DFT results

PBEsol ΔSCF on HSE06 geometries run on Al2O3 on (0001) Al0.25Ga0.75N, N atom (bonded to 2 Al at 1.92 to 1.99 Å and 2 Ga at 1.94 to 1.96 Å; 3.2 Å from the defect's centre; 0.8 Å into the Al0.25Ga0.75N from the interface at the N face (000-1) of Al0.25Ga0.75N) at an N dangling bond (backed by three Ga) with O in place of the N (charge 0; 1.2 Å into the Al0.25Ga0.75N from the interface at the N face (000-1) of Al0.25Ga0.75N) in a stack (remark: atoms' shifts narrowly missed their lab check; one small model of the interface; the glass has partly ordered) finished: EB(N 1s, with defect) − EB(N 1s, same atom without defect) = 0.09 eV, N 1s chemical shift due to initial-state effects, relative to the same atom in the defect-free system = 0.09 eV, final-state (screening) contribution to the N 1s binding energy shift relative to the same atom in the defect-free structure = 0.00 eV
HSE06 ΔSCF on r2SCAN geometries run on 2H-AlN, boron-lithium pair (BAl–LiAl), charge -2, atom: N with 1 B at 1.54 Å, 2 Al at 1.86 to 1.87 Å and 1 Li at 2.12 Å, 1.5 Å from the defect (remark: such values missed their lab check) finished: N 1s core-level shift relative to the perfect crystal = -1.68 eV
r2SCAN ΔSCF on r2SCAN+rVV10 geometries run on clean Cu(100) surface, N atom (in N2; bonded to N) of reacted N2O (split into N2 (on Cu) and O (on Cu)), surface concentration Γ = 0.99 nm⁻² (remark: not checked against measurements; other products may be lower) finished: core-level N 1s binding-energy shift (relative to N bonded to N and O in gaseous N2O, after adding the adsorbate-free surface's work function) = -8.34 eV, initial-state part of the N 1s shift (relative to N bonded to N and O in gaseous N2O, after adding the adsorbate-free surface's work function) = -2.84 eV, final-state (screening) part of the N 1s shift (relative to N bonded to N and O in gaseous N2O, after adding the adsorbate-free surface's work function) = -5.50 eV
HSE06 ΔSCF on r2SCAN+rVV10 geometries run on amorphous Al2O3 with 7.2 OH per nm², N atom (in C16H41HfN4; bonded to 2 C and Hf; one of 3 alike) of reacted Hf(NEt2)4 (turned into C16H41HfN4 (with H from the slab, on O)), coverage 0.45 per nm² (remark: not checked against measurements; one small patch, and a learned potential made the glass; the surface is metastable, as it has a lower form; other products may be lower) finished: N 1s binding energy shift with respect to N bonded to 2 C and Hf in gas-phase tetrakis(diethylamido)hafnium = -0.32 eV
r2SCAN ΔSCF on r2SCAN+rVV10 geometries run on bare Mo(110), N atom (bonded to 2 C and Zr, and to Mo of the surface; one of 3 alike) of intact adsorbed ZrCp(NMe2)3, coverage 0.89 per nm² (remark: not checked against measurements) finished: core-level N 1s binding-energy shift (relative to N bonded to 2 C and Zr in gaseous ZrCp(NMe2)3, a mean over 3 such atoms, after adding the adsorbate-free surface's work function) = 0.66 eV, initial-state part of the N 1s shift (relative to N bonded to 2 C and Zr in gaseous ZrCp(NMe2)3, a mean over 3 such atoms, after adding the adsorbate-free surface's work function) = 2.77 eV, final-state (screening) part of the N 1s shift (relative to N bonded to 2 C and Zr in gaseous ZrCp(NMe2)3, a mean over 3 such atoms, after adding the adsorbate-free surface's work function) = -2.11 eV
PBEsol ΔSCF on r2SCAN+rVV10 geometries run on (111) surface of TiN with a full oxygen overlayer where the next nitrogen layer would lie and hydrogen on every third oxygen atom, N atom (in C8H27HfN4; bonded to 2 C and Hf) of reacted Hf(NMe2)4 (turned into C8H27HfN4 (with H3 from the slab, on O)), surface concentration Γ = 0.62 nm⁻² (remark: not checked against measurements; an idealized termination; other products may be lower; the hole is probably overscreened in this small cell; a charge-transfer final state, so the main line may lie higher) finished: N 1s core-level shift relative to N bonded to 2 C and Hf in gas-phase Hf(NMe2)4 (adsorbate-free surface's work function added) = 0.09 eV
HSE06 ΔSCF on r2SCAN+rVV10 geometries run on bare Si(100), with buckled dimers (p(2×2)), N atom (in C8H24N4Ta; bonded to 2 C and Ta, and to Si of the surface) of reacted Ta(NMe2)5 (split into C6H18N3Ta (on Si) and 2 × C2H6N (on Si)), coverage 0.85 per nm² (remark: not checked against measurements; other products may be lower) finished: ΔBE(N 1s) referenced to N with 2 C neighbors and one Ta neighbor in gaseous Ta(NMe2)5, 5-atom average = 1.19 eV
HSE06 ΔSCF run on nitrided SiO2 on the polar faces of 4H-SiC, N atom (bonded to 3 Si at 1.80 to 1.81 Å; 3.2 Å from the defect's centre; 1.0 Å into the 4H-SiC from the interface at the C face (000-1) of 4H-SiC) at interstitial H (charge -1; 0.2 Å into the amorphous SiO2 from the interface at the C face (000-1) of 4H-SiC) in a stack (remark: atoms' shifts narrowly missed their lab check; one small model of the interface; atoms move off their sites) finished: EB(N 1s, with defect) − EB(N 1s, same atom without defect) = -0.38 eV